formula	space group	system	theory	result
Ag2SnTe2Se	Cmc21	(010) surface	DFT (r2SCAN)	surface energy 0.22 J/m²
ZnGeAsP	I2_12_12_1, orthorhombic	-	phonons at Γ and the response to a field (r²SCAN+rVV10)	static permittivity, as AMSET was given it 13.3; polar phonon's effective energy 39 meV